rhombohedral scandium indium sulfide ScInS2 in No. 160 by PET-OMAD-S (machine-learned potential) → lowest ω_opt(Γ) (< 0 if imaginary) 50.41 cm^-1
ZnAl2O4 spinel in Fd-3m, -3% biaxial strain in the (110) plane by DFT-PBEsol → lowest ω_opt(Γ) (< 0 if imaginary) 189.3 cm^-1, average electronic part of the relative permittivity 3.450, orientationally averaged refractive index in the long-wavelength limit 1.857; vs measured: unstrained ZnAl2O4 (gahnite (spinel), Fd-3m): refractive index = 1.79 (at 589 nm)
orthorhombic SbNbO4 in No. 36, (001) in-plane biaxial strain of +1.6% by DFT-PBEsol → lowest ω_opt(Γ) (< 0 if imaginary) 35.13 cm^-1
tetragonal Sr2Cd2SiGe in No. 99, in the Sr2Mg2SiGe lattice by DFT-HSE06 → lowest ω_opt(Γ) (< 0 if imaginary) 76.84 cm^-1
B7As2Sb5 in R3m by MACE-MPA-0+D3(BJ) (machine-learned potential) → lowest ω_opt(Γ) (< 0 if imaginary) 43.44 cm^-1
rhombohedral intermetallic AgCu2Sn4 in No. 166 by DFT-r2SCAN → lowest ω_opt(Γ) (< 0 if imaginary) 53.90 cm^-1
rhombohedral Hg2Zn3S3Te2 in No. 160 by DFT-r2SCAN → lowest ω_opt(Γ) (< 0 if imaginary) 16.87 cm^-1
rhombohedral strontium telluride Sr4Te3 in No. 166, [11-20] axis strained uniaxially by +2% by DFT-PBEsol → lowest ω_opt(Γ) (< 0 if imaginary) 37.95 cm^-1